DFT results

When AlInSi2S6 (space group Cm) is calculated with rVV10, the wavenumber of the lowest-lying optical phonon at the Brillouin zone centre (negative if imaginary) is 56.44 cm⁻¹.
We ran HSE12 on Cd$_3$HgSe$_2$Te$_2$ (space group P3m1) and found that its computed E$_{gap}$ is 0.92 eV.
When Pb$_3$Hf$_2$SnO$_9$ (space group P3m1) (cell parameters taken from Pb$_3$Hf$_2$TiO$_9$) is calculated with HSE, the computed E$_{gap}$ is 4.15 eV.
We ran HLE16 on Mg$_2$Ge$_2$P$_3$Bi (space group C2) (remark: doubtful) and found that its ⟨ε$_∞$⟩ is 9.679 and its n$_∞$ (orientational average) is 3.111.
When Nb$_5$Ga (space group P2/m) is calculated with r²SCAN, the distance from niobium to the closest atom in its first coordination shell is 2.779 Å and the longest Nb–X distance (X = first-shell neighbor) is 3.442 Å.
We ran SevenNet-l3i5 (machine-learned potential) on Mg$_2$SnGeSe$_6$ (space group R3) and found that its incompressibility is 53 GPa.
We ran r²SCAN on NaSrInF$_6$ (space group P312) and found that its cell volume per atom is 15.9 Å³/atom.
We ran HLE16 on HgCdSSe (space group R3m) (remark: doubtful) and found that its ⟨ε$_∞$⟩ is 6.190 and its n$_∞$ (orientational average) is 2.488.
When ordered HgS$_{0.5}$Te$_{0.5}$ (space group P$\bar{4}$m2) is calculated with r2SCAN+rVV10, the computed E$_{gap}$ is 0.00 eV.
We ran PET-MAD-S 1.6 (machine-learned potential) on BeZn$_2$Te$_3$ (space group P3m1) and found that its cell volume per atom is 26.6 Å³/atom.
We ran B1WC on Na2Mg2Si2O7 (space group P-31m) and found that its cell volume per atom is 10.6 Å³/atom.
We ran r²SCAN on Li2Au2TiS4 (space group I-42m) and found that its directional harmonic mean hole mass ⟨1/m$_h$*⟩⁻¹ is 0.583 m0 and its highest Γ-point phonon frequency of the simulation cell is 409.9 cm⁻¹.
When Na$_8$SeO$_3$ (space group Pm$\bar{3}$m) is calculated with mBJ, the electron effective mass m* is 0.50 m0.
We ran r²SCAN on In$_3$GaNSb$_3$ (space group R3m) and found that its wavenumber of the lowest-lying optical phonon at the Brillouin zone centre (negative if imaginary) is 27.37 cm⁻¹.
When MgScGa2 (space group P4/mmm) is calculated with r²SCAN (remark: doubtful), the average Fermi velocity is 8.253 10⁵ m/s.
We ran optB88-vdW on InGa6P7 (space group R3m) (at 6 GPa) and found that its computed lowest direct band-gap energy E$_{dir}$ is 1.139 eV.
We ran r2SCAN+D3(BJ) on Al$_3$BN$_2$P$_2$ (space group P3m1) and found that its electronic density of states near the Fermi level (within about 0.2 eV) is 0.035 states/eV per atom.
We ran vdW-DF-cx on Hf$_2$Se$_4$I$_3$Br (space group P1) (remark: doubtful: it includes the strain energy of another functional's geometry) and found that its alloy formation enthalpy from the C2/m parent compounds HfSe$_2$I$_2$ and HfSe$_2$Br$_2$ is 6.300 meV/atom.
When LiRuGa$_2$ (space group Fm$\bar{3}$m) is calculated with HSE, the computed E$_{gap}$ is 0.00 eV.
We ran HSE on Pb$_2$GaNbO$_6$ (space group I4/m) and found that its ΔH$_f$ is -1.86 eV atom⁻¹.
We ran GGA-PBEsol on In$_3$BN$_2$P$_2$ (space group P3m1) and found that its ΔH$_f$ is 0.04 eV atom⁻¹.
When TaMn3S8 (space group R-3m) is calculated with rVV10, the magnetic moment is 0.67 μB/atom.
When KInS$_2$ (space group I$\bar{4}$m2) is calculated with GGA-PBEsol, the ΔH$_f$ is -0.92 eV atom⁻¹.
When Mg$_2$Ga$_2$Se$_5$ (space group P$\bar{3}$m1) is calculated with PET-MAD-S 1.6+D3(BJ) (machine-learned potential), the wavenumber of the lowest-lying optical phonon at the Brillouin zone centre (negative if imaginary) is 33.01 cm⁻¹, the lattice thermal conductivity (κ$_{xx}$ + κ$_{yy}$ + κ$_{zz}$)/3 at 300 K is 5.516 W/m·K, the κ$_{ph}$(300 K) perpendicular to the c axis is 7.755 W/m·K, the phonon thermal conductivity along the c-axis at 300 K is 1.037 W/m·K and the κ$_l$,avg (300 K, no isotope scattering) is 5.672 W/m·K.
When AgAuAl$_2$O$_4$ (space group P$\bar{6}$m2) (at 10 gigapascals) is calculated with PET-MAD-S 1.6 (machine-learned potential), the cell volume per atom is 10.5 Å³/atom.
When Zr2Si (space group I4/mcm) (+1.6% biaxial strain in the (001) plane) is calculated with LDA, the electronic density of states near the Fermi level (within about 0.2 eV) is 0.497 states/eV per atom.
We ran HSE on SrCaCuGa (space group Amm2) (remark: doubtful: it includes the strain energy of another functional's geometry) and found that its ΔH$_f$ is -0.23 eV atom⁻¹.
When ordered MoGe$_{0.5}$Si$_{1.5}$ (space group P4/nmm) is calculated with r²SCAN, the phonon resistivity ρ$_{ph}$ perpendicular to c at T = 300 K is 20.53 uOhm cm, the e-ph resistivity at 300 K (I ∥ c) is 14.19 uOhm cm, the λ$_{ep}$ is 0.088 and the electron mean free path λ (300 K) is 35.55 nm.
We ran HSE on YScInN$_3$ (space group P3m1) ((10$\bar{1}$0) biaxial strain, ε = -0.75%) and found that its computed E$_{gap}$ is 2.19 eV.
When CsAg$_2$RhF$_6$ (space group R$\bar{3}$) (-0.8% [11$\bar{2}$0] uniaxial strain) is calculated with PET-OMat-S (machine-learned potential), the cell volume per atom is 18.5 Å³/atom.
We ran PET-MAD-S 1.6 (machine-learned potential) on Zr$_3$C$_2$ (space group C2/m) and found that its cell volume per atom is 16.0 Å³/atom.
When PtTiCuAl (space group P4$_2$/mmc) is calculated with optB88-vdW, the magnetic moment is 0.17 μB/atom.